crystal  space group  system  functional  remark  result
TaCrGe  P-62m  (10-10) surface, 5.8 Å film  r2SCAN meta-GGA  -  electronic density of states near the Fermi level (within about 0.2 eV) 0.602 states/eV per atom; near-EF spin polarization -46.14 %; maximum local spin moment 2.927 μ_B
tetragonal Ba2SrCa  P4mm  (110) face, film thickness 10.1 Å  r2SCAN meta-GGA  -  electronic density of states near the Fermi level (within about 0.2 eV) 1.379 states/eV per atom
trigonal CoAg  P-3m1  (10-10) face, film thickness 4.7 Å  r2SCAN+rVV10  -  electronic density of states near the Fermi level (within about 0.2 eV) 0.602 states/eV per atom; near-EF spin polarization -49.42 %; maximum local spin moment 2.061 μ_B
Ca3ZrPd4  P4/mmm  (110) surface, 12.0 Å film  vdW-DF3-opt1  doubtful  electronic density of states near the Fermi level (within about 0.2 eV) 0.545 states/eV per atom
tetragonal MnGaGe  I4/mmm  (001) face, film thickness 11.5 Å  GGA-PBEsol  -  electronic density of states near the Fermi level (within about 0.2 eV) 0.721 states/eV per atom; near-EF spin polarization -28.13 %; maximum local spin moment 2.030 μ_B
SrAg2GaSn  Imm2  (010) surface, 6.7 Å film  r2SCAN meta-GGA  doubtful  electronic density of states near the Fermi level (within about 0.2 eV) 0.410 states/eV per atom
Pd4Au3  -  (001)-oriented film, approximately 10 Å thick, {110} in cubic notation  OFR2  -  electronic density of states near the Fermi level (within about 0.2 eV) 1.162 states/eV per atom
Ru4Ir4Co  -  (100) film, about 8 Å thick (on the ordered crystal's own axes)  DFT-LDA  -  electronic density of states near the Fermi level (within about 0.2 eV) 1.448 states/eV per atom; near-EF spin polarization -1.16 %; maximum local spin moment 0.108 μ_B
MgZr3Pt2PdAl2  Amm2  (010) surface, 6.2 Å film  HSE06 hybrid DFT  doubtful  electronic density of states near the Fermi level (within about 0.2 eV) 0.728 states/eV per atom
rhombohedral Pd7Ag6  R-3m  (10-11) face, film thickness 4.4 Å  r2SCAN meta-GGA  -  electronic density of states near the Fermi level (within about 0.2 eV) 0.849 states/eV per atom
orthorhombic TaCuGe  Pnma  (001) face, film thickness 14.7 Å  HSE06 hybrid DFT  -  electronic density of states near the Fermi level (within about 0.2 eV) 0.296 states/eV per atom
Pd2Au2Al  I4/mmm  -  HISS  -  electronic density of states near the Fermi level (within about 0.2 eV) 0.250 states/eV per atom